perovskite-type YRh3B (Pm-3m) by DFT-r2SCAN → surface energy of the lowest termination of the easiest face at the B-rich limit 1.52 J/m²
orthorhombic TaNb4B6 (Cmmm) by DFT-r2SCAN → surface energy of the lowest termination of the easiest face at the B-rich limit 2.99 J/m², work function of the lowest termination of the easiest face at the B-rich limit 5.39 eV
cubic Rh3SnB (Pm-3m), rich: B by DFT-r2SCAN → surface energy of the lowest termination of the easiest face at the B-rich limit 1.21 J/m², work function of the lowest termination of the easiest face where B is richest 4.71 eV